Simulation summary

## YSc3Al2N6 (P3m1), P3m1 order with 25% unlike pairs
PBE results
calculated band gap: 0.24 eV

## W<sub>2</sub>SSe<sub>3</sub>, two-dimensional (2D) nanosheet, uniaxial strain of +2% in the sheet plane, transverse to the shortest primitive vector
PBE results
calculated band gap: 1.49 eV

## In8P7Sb (Cm)
WC results
calculated band gap: 0.00 eV

## PbGe<sub>5</sub> (I-4m2)
revTPSS results
calculated band gap: 0.00 eV